Calculated properties

At the PBE0-D3(BJ)//ωB97X-D3(BJ) level, the protonolysis reaction Nb(CH3O)5(g) + HCl(g) → Nb(CH3O)4Cl(g) + CH3OH(g) (remark: the same calculation in ωB97M-V missed its lab check on transition metals' reaction enthalpies) shows an enthalpy of reaction at 298 K of -40.6 kJ mol⁻¹.
According to r2SCAN on r2SCAN+rVV10 geometries, a C atom (in C2H5; bonded to 2 H and C, and to 3 Ta of the surface) of reacted GaEt3 (split into C2H5Ga (on Ta), C2H5 (on Ta), C2H4 (on Ta) and H (on Ta)) on uncovered (110) face of tantalum (coverage 0.81 per nm²) (remark: other products may be lower) has a Bader charge on C in the ground state of -0.56 e, a Bader charge of C with the core hole (hole charge included) of -1.26 e and a number of electrons gained by the adsorbate on core-hole formation from Bader analysis, which overestimates the charge transfer of 0.64.
According to r2SCAN+rVV10, the reaction Si-O + H2 → Si-H + H-O of one molecule with one Si-O bond in amorphous Si4O5N2 (mean over 3 typical bonds) (remark: this method missed its lab check on reaction energies; a learned potential made the glass; at some sites the attacked bond doesn't fully break) has a reaction energy relative to the gas-phase molecule and the pristine glass (negative = exothermic) of 2.04 eV.
According to DFT-r2SCAN, a Mn_i center in rhombohedral perovskite lanthanum aluminate (in the lowest form on its migration path) (remark: rough, as the host's stress is far from linear; a rival form or path lies close; not checked against measurements) has a relaxation volume ΔV_rel of the +2 charge state, Fermi energy at the valence band edge of 18.2 Å³ and a relaxation volume at charge +2, Fermi level at the bottom of the conduction band of 16.3 Å³.
According to DFT-r2SCAN, an Au atom inserted into amorphous NbN (relaxed from the largest voids, mean over sites) (remark: not checked against measurements; a learned potential made the glass; the glass settled further at some sites) has a dissolution energy relative to bulk Au of 1.54 eV.
According to DFT-HSE06, a Be_Zr center in monoclinic zirconia [#14] (charge -1, spin 1/2, about C1 symmetry, nucleus: O with 3 Zr at 2.06 to 2.12 Å, 2.86 Å from the atom with the most spin) (remark: this charge is never the stable one) has a site-projected net spin of p character (PAW sphere) of 0.010 electrons.
According to rev-vdW-DF2//r2SCAN+rVV10, the reaction O-Hf(NEtMe)3* + H2O → O-Hf(NEtMe)2(OH)* + HNEtMe (co-reactant's ligand exchange; following O-H* + Hf(NEtMe)4 → O-Hf(NEtMe)3* + HNEtMe; the grafted Hf is bonded to two O of the surface) on amorphous InGaZnO4 surface with an OH density of 6.9 nm⁻² (1.16 nm² cell) (remark: r2SCAN+rVV10 missed its lab check on barriers; one patch of a glass that a learned potential made; the reference surface relaxed to a lower form) has a barrier height referenced to the adsorbed state of 0.56 eV, a transition state energy with respect to the isolated reactants of -0.29 eV, a reverse barrier height with respect to the products in their adsorbed state of 0.87 eV and a max(Ej − Ei) over all states i and later states j of the reaction path, including the desorbed state of 0.86 eV.
According to rev-vdW-DF2, an ordered monolayer of the phosphonic acid C18H39O3P (R-PO(OH)2 → RPO3* + H2, R = octadecyl) on clean Ir(111) single-crystal surface (4.49 molecules per nm², 2 per cell) (remark: this kind of calculation missed its lab check; such changes were mostly too negative) has a ΔWF upon coating of -1.83 eV.
At the LAK on r2SCAN geometries level, GaP:Cd (F-43m, N_Cd = 7.7×10²⁰ cm⁻³, 3.12% of Ga sites) (periodic array of neutral dopants, at the undoped r2SCAN lattice, no spin-orbit coupling) (remark: not checked against measurements) shows a valence band maximum relative to the Fermi level of 0.185 eV and a conduction band minimum relative to the Fermi level of 2.356 eV.
At the HSE06 on r2SCAN geometries level, Zn2SnO4 (P4122) with 12.5% of the Zn sites occupied by Ga (3.1×10²¹ cm⁻³) (periodic array of neutral dopants, site beside 6 O, at the undoped r2SCAN lattice, site symmetry 2, no spin-orbit coupling) (remark: not checked against measurements; another form is close in energy, and other methods may prefer it; the valence band edge is ill-defined) shows a ΔE on doping of the lowest split VBM level of -1.001 eV, a Bloch spectral weight of the lowest level of the split VBM of 15 %, a shift of the second-lowest VBM sublevel (doped − undoped) of -0.095 eV, a spectral weight (SW) of the second lowest of the levels split from the top of the valence band of 51 %, a ΔE on doping of the third-lowest level into which the VB edge splits of 0.052 eV and a spectral weight of the third-lowest level into which the valence band edge splits of 24 %.
At the DFT (LDA) level, a (110)-oriented SrTiO3/SrSnO3 perovskite superlattice (1 and 1 cation planes in turn, stress-free, space group P21, pseudocubic axes a ≤ b, single domain at 0 K and fixed strain) (remark: the same calculation in r2SCAN+rVV10 missed its lab check; omits the quantum motion that keeps real SrTiO3 non-polar) shows a smallest principal static dielectric constant εs,min of 25.4, a second-largest eigenvalue of the total (electronic + ionic) dielectric tensor of 26.5 and a largest principal component of the total (electronic + ionic) static dielectric tensor of 31.2.
According to harmonic transition-state theory on r2SCAN+rVV10//rev-vdW-DF2, the reaction Al(Me-amd)(C2H5)2* → Al(C2H5)2* + Me-amd* on Al/Cu-terminated η2-CuAl(001) (axes b < c < a) (Me-amd: N,N'-dimethylacetamidinate) (remark: the same calculation in rev-vdW-DF2 missed its lab check on barriers) has a log10(k1/s⁻¹), forward step, T = 200 °C of 11.8, a log10(k1/s⁻¹), forward step, T = 300 °C of 12.1, a log10(k1/s⁻¹), forward step, T = 400 °C of 12.3, a log10(k_rev/s⁻¹) at 300 °C, per site at unit coverages of 7.5 and a log10 of the reaction probability per incident gas molecule at 300 °C of 0.0.
At the transition-state theory on HSE06-D3(BJ)//r2SCAN+rVV10 level, the reaction O-Zr(C5H5)(NMe2)2* + O3 → O-Zr(C5H5)(NMe2)(NMeCH2-OOOH)* (oxidant's insertion; following O-H* + ZrCp(NMe2)3 → O-Zr(C5H5)(NMe2)2* + HNMe2; the grafted Zr is bonded to one O of the surface) on hydroxylated (101) surface of α-cristobalite SiO2, 4.9 OH nm⁻², all single silanols (1.63 nm² cell) (remark: not checked against measurements; a higher saddle may lie on the way; a lower path may exist; an electron probably moves on adsorption; one determinant describes ozone poorly; the surface has already gained unpaired spins) shows a log10 of the rate coefficient in s⁻¹ for crossing the barrier out of the adsorbed state at 100 °C of 4.8, a log10 of the rate coefficient in s⁻¹ for crossing the barrier out of the adsorbed state at 200 °C of 6.3, a log10 of the rate coefficient in s⁻¹ for crossing the barrier out of the adsorbed state at 300 °C of 7.3 and a log10 of the rate coefficient in s⁻¹ for crossing the barrier out of the adsorbed state at 400 °C of 8.0.
At the ωB97M-V/SMD//B3LYP-D4 with no outer waters level, the aqueous conversion of [Pt(C3H2O4)(OH)(H2O)]⁻ (square planar, singlet, ligand bound by 2 carboxyl O) to [Pt(C3H3O4)(OH)2(H2O)]⁻ (square planar, singlet, ligand bound by 1 carboxyl O, protonated at carboxyl O) (balanced by liquid water; ligand, in any protonation state: malonate) (remark: not checked against measurements) shows a standard-state Gibbs free energy change (25 °C) of 36.4 kJ mol⁻¹.
According to a mean-field microkinetic model on r2SCAN+rVV10//rev-vdW-DF2 (worse than guessing on published processes), thermal ALD of RhSi on Si-terminated MnP-type RhSi(011) (axes b < a < c) from Rh(acac)(CO)2, then SiH4, then H2 (doses: 10 Pa for 2 s then 100 Pa for 10 s then 100 Pa for 10 s, with 5 s purges, acac: acetylacetonate) (remark: this model missed its lab check; growth from the precursor alone may be false; the precursor already loosens a ligand as it lands; the model has no sink for the precursor's carbon, so any that stays limits growth; no growth of RhSi; that may be false, as this functional puts deposition too far uphill) has a net Rh atom uptake per ALD cycle at 100 °C of 0.00 atoms/nm² and a net Si atom uptake per ALD cycle at 100 °C of 0.00 atoms/nm².
At the RPBE level, titanium disilicide (TiSi2) [#63] (C49 structure, axes a < c < b, in shear on (010) along [001], other stresses relaxed) (remark: not checked against measurements) shows an engineering shear strain γm corresponding to the stress maximum of 17.5 %.
At the r2SCAN+rVV10//rev-vdW-DF2 level, the reaction RuCl4(g) + 2 H2O(g) → Ru(s) + O2(g) + 4 HCl(g) (remark: this method missed its lab check, putting depositions too far uphill) shows a reaction energy without zero-point or thermal corrections of 3.11 eV, a Gibbs free energy of reaction at 200 °C and 1 bar partial pressure of each gas of 1.63 eV, a Gibbs free energy of reaction at 300 °C and 1 bar partial pressure of each gas of 1.39 eV and a Gibbs free energy of reaction at 400 °C and 1 bar partial pressure of each gas of 1.16 eV.
At the rev-vdW-DF2 level, NbBr5* dissociation into NbBr4* and Br* on Si-terminated NbSi2(10-12) with 9.8 preadsorbed H atoms per nm² (1.53 nm² cell) (remark: this method missed its lab check on clean surfaces' barriers; the surface itself rearranges; the layer rearranges into a higher form than its reference, and a lower one may exist) shows a transition-state energy referenced to the vapor-phase reactant of -1.40 eV and a TS energy shift, covered minus clean surface, gas-referenced of 1.36 eV.
According to r2SCAN+rVV10, NH2/H-terminated GaN(10-10) (NH2 on every top Ga, H on every top N) with 2.0 NH2 nm⁻² exchanged for Br (0.99 nm² cell) (remark: from a provisional projection) has a mean ICOHP per Br-Ga bond, added Br with 1 Ga neighbors of -5.75 eV and an avg. Br-Ga bond order from ICOBI, added Br on 1 Ga of 0.79.
According to PBEsol on HSE06 geometries, the C_Al-Zr_Al complex in alpha-alumina [#167] (charge +1, spin 1/2, about C3 symmetry, nucleus: Al with 6 O at 1.77 to 2.21 Å, 3.0 Å from the atom with the most spin, mean of 3 alike) (remark: this charge is never the stable one; the isotropic part lacks core polarization) has a ²⁷Al isotropic hyperfine coupling constant of 8.50 MHz and a ²⁷Al anisotropic hyperfine constant b (A∥ = a + 2b) of 1.22 MHz.
At the r2SCAN+rVV10 on rescaled rev-vdW-DF2 geometries level, diffusion of N toward the bulk at the Ni/Si-terminated NiSi(010) surface (axes b < a < c, the most weakly bound atom of an adsorbed layer of 10.4 N atoms/nm² (6 per cell), with the others left on the surface, from its most stable site up to 2.15 Å deep to that 2.15 to 4.3 Å deep) (remark: not checked against measurements; a host atom moved far off its site; metastable, as a structure with a displaced host atom lies lower; a whole plane shifted sideways, so it may depend on the slab's size; not the effective barrier, as the route passes a lower minimum that would trap the atom) shows an ETS − EIS without zero-point energy of 1.73 eV.
According to r2SCAN+rVV10, an F atom (bonded to C of the surface) of reacted XeF2 (split into Xe (with no bond to the surface), CH3F (with CH3 from the slab, with no bond to the surface) and F (on Si)) on Si(111) with a full monolayer of CH3 in on-top sites (coverage 0.87 per nm²) (remark: other products may be lower) has a F–C bond length to the surface of 1.39 angstrom and a z coordinate relative to the highest non-hydrogen atom of the slab without adsorbate of 2.6 angstrom.
At the DD-PBE0 on HSE06 geometries level, the Y_Hf-Li_i complex in monoclinic hafnium oxide (charge -1, spin 1/2, about C1 symmetry, nucleus: Hf with 7 O at 2.08 to 2.26 Å, 3.21 Å from the atom with the most spin) (remark: hardly checked against measurements for such a metal; this charge is never the stable one; the orbital term is left out, and may be large; the isotropic part lacks core polarization) shows an isotropic component of the ¹⁷⁷Hf hyperfine tensor of -14.9 MHz and a ¹⁷⁷Hf dipolar HFC A_dip (A∥ = A_iso + 2A_dip) of 5.77 MHz.
According to transition-state theory on r2SCAN+rVV10, a lone W adatom on biaxially stretched single-layer WS2 (1.5% tensile strain) (remark: this method missed its lab check on barriers; the adatom is metastable, as it's lower once it enters or rearranges the surface) has a single-path hopping rate in the most favourable direction at 25 °C of 980000 s⁻¹, a single-path hopping rate in the most favourable direction at 100 °C of 2.2e+07 s⁻¹, a single-path hopping rate in the most favourable direction at 250 °C of 7.8e+08 s⁻¹ and a single-path hopping rate in the most favourable direction at 400 °C of 5.6e+09 s⁻¹.
At the PBEsol ΔSCF on r2SCAN geometries level, the La_Zr-Ta_Hf complex in ordered Hf0.5Zr0.5O2 [#7] (polar orthorhombic phase, Hf and Zr in alternate (001) planes, charge 0, atom: Ta with 7 O at 1.93 to 2.30 Å, part of the defect) (remark: such values missed their lab check, which had only other elements; the frozen core may make Ta's shifts 10 to 20% too large) shows a Ta 4f BE shift referenced to the tantalum-on-hafnium defect with charge +1 of -0.27 eV.
At the harmonic transition-state theory on optB88-vdW//rev-vdW-DF2 level, Co(CO)4* dissociation to Co(CO)3* and CO* on the Si-terminated CoSi2(111) surface at a precoverage of 5.4 I nm⁻² (1.12 nm² cell) (remark: the same calculation in rev-vdW-DF2 missed its lab check on clean surfaces' barriers; the barrier may be too high, as the path starts above the reactants' lowest state; may be too fast, as any rise to the separated fragments isn't counted) shows a log10(k1/s⁻¹), forward step, T = 200 °C of 6.6, a log10(k1/s⁻¹), forward step, T = 300 °C of 7.5, a log10(k1/s⁻¹), forward step, T = 400 °C of 8.2 and a decadic logarithm of the reactive sticking coefficient at 300 °C in the absence of blocking by the layer of -2.0.
At the HSE06 ΔSCF on r2SCAN+rVV10 geometries level, an Al atom (in C4H10Al; bonded to 2 C, and to 2 O of the surface) of reacted AlEt3 (split into C4H10Al (on O) and C2H5 (on Zn)) on hydroxylated wurtzite ZnO(0001), with 5.6 bridging OH per nm² (coverage 0.92 per nm²) (remark: not checked against measurements; the slab has an unscreened polarization field; other products may be lower) shows an Al 2p3/2 BE shift vs. Al bonded to 3 C in AlEt3(g) of -2.57 eV.
At the rev-vdW-DF2 level, an ordered monolayer of the phosphonic acid C6H7O3P (R-PO(OH)2 → RPO3H* + ½ H2, R = phenyl) on clean Rh(111) single-crystal surface (4.02 molecules per nm², 2 per cell) (remark: this kind of calculation missed its lab check) shows a monolayer height, measured from the uncoated surface's highest atom to the molecules' highest atom with H omitted of 6.9 angstrom.
At the r2SCAN+rVV10 level, the reaction Si-Si + H2 → Si-H + H-Si of one molecule with one Si-Si bond in SiOₓ (amorphous, x = 1.5, cell formula Si44O66) (at one 2.41 Å bond picked as typical, with the attacked Si bonded to 4 Si, and the leaving Si to 2 O and 2 Si at angles of 102°, 110° and 118° to the bond, with the molecule beside it, before it reacts) (remark: the glass is a bond-switching model) shows a partial charge of the attacked silicon from Bader analysis of 0.26 e, a Bader effective charge of the departing Si atom of 1.82 e, an atoms-in-molecules (AIM) net charge of the molecule's attacking hydrogen of 0.00 e and a Bader charge on the transferred H atom of 0.00 e.
At the DFT-r2SCAN level, an O atom (bonded to 3 Ga and 1 Zn; 3.03 Å from the defect) at interstitial H (charge -1; as a hydroxyl; nearest metals Ga at 2.4 Å, Ga at 2.6 Å, Zn at 2.7 Å, Ga at 3.0 Å and Ga at 3.2 Å) in amorphous Ga-Zn-O with Ga:Zn = 5:1 (remark: such values missed their lab check; a learned potential made the glass; metals trap two of the electrons; includes a lasting rearrangement of the glass) shows a ¹⁷O NMR quadrupolar coupling parameter C_Q of -3.46 MHz and an asymmetry ηQ of the quadrupole coupling tensor of 0.77.
According to transition-state theory on r2SCAN+rVV10 with rev-vdW-DF2's prefactor, a lone Ti ad-atom directly on RuAl(110), with no layer in between (remark: this method missed its lab check on barriers; the program warned about an electronic state; the slab's magnetism may be an artefact) has a single-path hopping rate in the most favourable direction at 25 °C of 1.2e-06 s⁻¹, a single-path hopping rate in the most favourable direction at 100 °C of 0.0090 s⁻¹, a single-path hopping rate in the most favourable direction at 250 °C of 230 s⁻¹ and a single-path hopping rate in the most favourable direction at 400 °C of 64000 s⁻¹.
According to ωB97M-V/SMD//B3LYP-D4, the H3PO4-assisted Ge-Si hydrolysis step in aqueous etching of SiGe (modeled by the GeH(OH)2-SiH3 cluster) (3 further explicit waters, etchant at 1 mol/L, direct path with no adduct) (remark: this method missed its lab check; ωB97M-V's barriers for Ge and SiGe are far above those from measured etch rates) has a gas-phase electronic term ΔE‡_gas of the Gibbs energy of activation at 25 °C of 64.2 kJ mol⁻¹, a solvation contribution to the Gibbs free energy of activation (implicit solvent, 25 °C) of 52.7 kJ mol⁻¹, a ZPE contribution to ΔG‡ at 25 °C of -9.9 kJ mol⁻¹, a finite-temperature enthalpy correction to the Gibbs free energy barrier (without ZPVE) at 25 °C of -4.7 kJ mol⁻¹ and a −TΔS‡ at 25 °C of 63.3 kJ mol⁻¹.